Computed values

21R-CSi (R3m); GGA-PBE; me* 0.52 m_e [observed: CSi (α, wurtzite, P63mc): electron mass = 0.6 m_e]
Ba2TiPbO6 (Amm2); GGA-PBEsol; me* 0.54 m_e
F6NaSb (Fm-3m), +1.6% uniaxial strain along [110]; GGA-PBE; me* 0.91 m_e
Hf3O8Zr (P-42m); revPBE; me* 0.90 m_e